Calculated properties

r2SCAN predicts that one C atom captured by the V monovacancy in hexagonal vanadium disilicide (VSi$_{2}$) (P6$_{2}$22, #180) (carbon with 4 Si and 1 V in its coordination shell) has an energy quantum of the softest of the three localised carbon vibrations with the host held fixed of 59 meV, an intermediate ħω of the three localized C modes in a rigid host lattice of 74 meV and an energy of the highest of the three local vibrational modes of C in a frozen host lattice of 81 meV.
r²SCAN molecular dynamics gives the recoil ejection of AlCl2 from the surface of surface obtained by adding 6.3 Cl atoms per nm² to bare Al(100) (kick along the outward normal to the group AlCl2 as a whole, which has 2 Al-Cl bonds to the surface and whose Al lies 1.81 Å below the highest atom, 1.27 nm² cell at 0 K) (remark: not checked against measurements) an outward E$_{kin}$ of AlCl$_{3}$ after escape (estimate for 2.807 eV recoil) of 0.09 eV and an outward E$_{kin}$ of AlCl$_{3}$ after escape (estimate for 4.679 eV recoil) of 1.95 eV.
r²SCAN+rVV10 with HSE06 band edges gives Zr on the Pb site in rock-salt lead(II) selenide (atoms exchanged with reservoirs of the pure elements) (remark: not checked against measurements) a defect formation energy with E$_{F}$ halfway between the VBM and CBM of -2.34 eV and an equilibrium charge state for a mid-gap Fermi level of 2 e.
RPBE predicts that C at the coincidence interface of Ir(111) with bcc Ta(110) (1 solute per 0.77 nm², 6:5 surface unit cell match, twist angle 19.5°, Ta strain 0.8% and -1.3%) (remark: the same calculation in r2SCAN missed its lab check; an idealized interface, with no sites tried inside the Ta; the conductor would break within itself first) has a ΔW$_{sep}$ per solute atom (Rice-Wang), solute on the Ir fracture surface, negative for embrittlement of 0.31 eV.
r²SCAN molecular dynamics predicts that the recoil ejection of Br from the surface of Br/Ge(100) at a coverage of 4.7 nm⁻² (substrate initially bare with p(2×2) buckled dimers) (outermost Br atom with 1 Br-Ge bond to the surface, recoil along the outward surface normal, 1.28 nm² cell, 0 K) (remark: this method missed its lab check on differences between elements' cohesive energies; from the kinematics of one elastic head-on hit from behind, so not a sputtering threshold) has a min. He ion impact energy for threshold recoil of 19.7 eV, a min. Ne ion impact energy for threshold recoil of 5.57 eV, a min. Ar ion impact energy for threshold recoil of 4.03 eV, a min. Kr ion impact energy for threshold recoil of 3.59 eV, a min. Xe ion impact energy for threshold recoil of 3.81 eV and an incident e⁻ energy at the onset of ejection by direct momentum transfer of 117 keV.
transition-state theory on r²SCAN+rVV10 predicts that the reaction Zn-O + H2 → Zn-H + H-O of one molecule with one Zn-O bond in Zn$_{2}$SiO$_{4}$ (amorphous) (site picked for a low product: 2.01 Å bond, attacked Zn coordinated by 5 O, leaving O coordinated by 1 Si and 2 Zn at 95°, 140° to the bond) (remark: not checked against measurements; a learned potential made the glass; other bonds change too; reducing the cations instead may be far more favourable; no tunnelling or back reaction) has a base-10 logarithm of the ZPE-inclusive rate prefactor in s⁻¹ at 25 °C of 12.2, a base-10 logarithm of the ZPE-inclusive rate prefactor in s⁻¹ at 400 °C of 11.9 and a base-10 logarithm of the ZPE-inclusive rate prefactor in s⁻¹ at 900 °C of 11.7.
DD-PBE0 on HSE06 geometries gives interstitial Cu adjacent to C on the O site in corundum (aluminum oxide) (charge +1, spin 1, about C1 symmetry, nucleus: Al with 5 O at 1.84 to 2.10 Å and 1 C at 1.97 Å, 1.97 Å from the atom with the most spin) an e²qQ/h of ²⁷Al of -9.90 MHz and a net unpaired spin inside the atomic Voronoi polyhedron of 0.034 electrons.
PBEsol predicts that polar orthorhombic (Pca21) HfO2 with N on 3.12% of the anion sites and compensating vacancies on 1.56% of the O sites ((111) film at 0% biaxial strain, Hf32O61N2 cell, uniform polarization reversal with oxygen crossing the cation planes, through Pbcm) (remark: the same calculation in r2SCAN+rVV10 missed its lab check; real films switch at far lower fields) has an E$_{c}$,int from the path's maximum slope, forward direction of 20.4 MV/cm and a backward intrinsic coercive field (maximum-slope estimate from the switching path) of 19.6 MV/cm.
LDA on r²SCAN+rVV10 geometries predicts that a wurtzite Zn$_{0.67}$Mg$_{0.33}$O(0001) film sandwiched between two Au(111) electrodes under short-circuit boundary conditions (sharp-interface monodomain model, 8 cation planes, ordered supercell with zigzag minority-cation chains, Au (fcc, Fm-3m) strained to the film's in-plane cell) (remark: the same calculation in HSE06 missed its lab check; an electrode reconstructed; a band edge may be pinned at the Fermi level) has an electron injection barrier at the electrode from which the polarization points away of 0.77 eV, an electron SBH at the interface on the head side of the polarization vector of 0.26 eV, an E$_{F}$ − E$_{V}$ at the interface that the polarisation points away from of 0.90 eV and a hole barrier height for polarization directed toward the interface of 1.42 eV.
rev-vdW-DF2 gives a two-layer WSSe stack with atomic planes S, W, Se, Se, W, S from bottom to top, under interlayer sliding from AbA BcB into AbA CaC stacking (under a normal load of 1 GPa, stacking sequence read from the bottom, uppercase = anion) (remark: the same calculation in r2SCAN+rVV10 missed its lab check; sensitive to the choice of valence shells) a shear soliton width (Frenkel-Kontorova model) of 3.65 nm.
optB88-vdW//rev-vdW-DF2 gives the reaction H2O* + O* → 2 OH* on Si-terminated Mo3Si(110) precovered with 11.8 O per nm² (1.35 nm² of surface per periodic cell) (remark: not checked against measurements; the surface itself rearranges; an adsorbed state may be short-lived; the layer has a lower arrangement that the search missed) a reaction energy at infinite separation of the adsorbed species of -1.30 eV.
r²SCAN ΔSCF on HSE06 geometries gives an added O atom (bonded to 2 Si at 1.61 to 1.64 Å with an angle of 140°; 0.1 Å into the amorphous SiO2 from the interface) at an N dangling bond (backed by two Si) with O in place of the N (charge 0; 0.1 Å into the amorphous SiO2 from the interface) in a stack of SiO$_{2}$/Si(110) structure after nitridation (remark: atoms' shifts narrowly missed their lab check; one small model of the interface) a ΔE$_{B}$(O 1s) referenced to the average line position inside the a-SiO$_{2}$ layer without the defect of -1.05 eV.
LAK on r²SCAN geometries predicts that an O atom (neighbours In at 1.99 Å (which has 4 O), In at 2.08 Å (6 O), In at 2.11 Å (4 O); 3.26 Å from the defect) at an O vacancy with one H 3.2 Å away (charge -1; as H on metal; the missing O was bonded to 4 In; the metals nearest to the vacant site are In at 1.8 Å, In at 1.8 Å, In at 2.4 Å, In at 3.8 Å and In at 3.8 Å) in amorphous In-Ga oxide (In:Ga = 3:1) (remark: such values missed their lab check; a learned potential made the glass; metals trap two of the electrons, and in HSE06 such forms are almost never as stable as charge +1) has a nuclear quadrupole coupling constant C_Q of ¹⁷O of 4.36 MHz and an EFG asymmetry parameter η of 0.36.
HISS gives an N vacancy close to the SiO$_{2}$/Al$_{0.25}$Ga$_{0.75}$N interface for the two polar orientations of Al$_{0.25}$Ga$_{0.75}$N (3.9 Å into the Al0.25Ga0.75N from interface 1, the metal face, (0001), of Al0.25Ga0.75N against SiO2, at a site bonded to 2 Al + 2 Ga, Fermi level at the VBM of Al0.25Ga0.75N, against N2 molecules) (remark: one site in one model; includes a wider rearrangement of the stack; not converged with the cell's size; an unsure charge correction; not checked against measurements) an E^f (q = +3) of -0.52 eV.
r²SCAN+rVV10//rev-vdW-DF2 predicts that HCO adsorbed on Mo(110) with an I precoverage of 6.2 nm⁻² (1.12 nm² of surface per periodic cell) (remark: the same calculation in rev-vdW-DF2 missed its lab check on clean surfaces) has a ΔE$_{f}$ (vs. CH$_{4}$(g), H$_{2}$O(g), H$_{2}$(g)) of 0.99 eV and a ΔΔE_ads vs. clean surface (positive = weaker binding) of 0.74 eV.
HSE06 predicts that ZrO$_{2}$ in the tetragonal P42/nmc phase with 1.56% anion-site C substitution and compensating vacancies on 1.56% of the O sites (Zr$_{32}$CO$_{62}$ cell at its equilibrium lattice parameters) (remark: not checked against measurements) has a direction-averaged optical permittivity of 4.86.